Computed values

r2SCAN+rVV10 predicts that Hg2Cd5Zn2Te3Se6 [C2, No. 5] has a modulus of rigidity of 16 GPa and a Young's modulus E of 44 GPa. r2SCAN+rVV10 predicts that the BaRhPdBi2 (013) surface [P21/m, No. 11] has an E_surf of 0.9 J/m².